Calculated properties

According to rev-vdW-DF2, InBN2 (#187) has a mean atomic volume of 15.2 Å³/atom.
According to PBE+U, Gd3Pt2Al2 (Pbcm) has a net magnetic moment μ of 3.25 μB per atom.
At the PET-OMat-S (machine-learned potential) level, CdZn3S3Se (#156) (remark: without LO-TO splitting) shows a highest phonon wavenumber at q = 0 (without LO–TO splitting) of 322 cm-1.
According to SevenNet-l3i5 (machine-learned potential), PbFeO2 (#123) (remark: doubtful: it relaxed to a cell whose proportions differ from the given one's by over 8%) has a bulk modulus K of 120 GPa.